Computed values

Within rev-vdW-DF2, the reaction Mo((CH3)3CN)2(N(CH3)2)2(NH2)* → Mo((CH3)3CN)2(N(CH3)2)(NH2)* + N(CH3)2* on Mo/N-terminated β-Mo2N(001) is found to have a Mo-N distance in the transition state (breaking bond) of 3.61 Å, a magnitude of the transition state's imaginary frequency (rigid slab) of 91 cm-1, a net Bader charge on the adsorbate in the transition state of -1.59 e and a zero-point correction to the forward barrier of -0.05 eV.
the reaction Mo((CH3)3CN)2(N(CH3)2)* → Mo((CH3)3CN)2* + N(CH3)2* on Mo(111) was studied in rev-vdW-DF2, where its Mo-N distance in the transition state (breaking bond) equals 2.70 Å, its magnitude of the transition state's imaginary frequency (rigid slab) equals 69 cm-1, its net Bader charge on the adsorbate in the transition state equals -1.41 e and its zero-point correction to the forward barrier equals -0.04 eV.